Calculated properties

compound	space group	case	method	remark	top optical phonon [cm-1]
palladium boride (Pd$_2$B)	C2/m	cell parameters taken from Ni$_2$B	DFT (r2SCAN)	without LO-TO splitting	901
Mn2CoSn	F-43m	+1.2% uniaxial strain along [111]	DFT-PBEsol	doubtful; without LO-TO splitting	245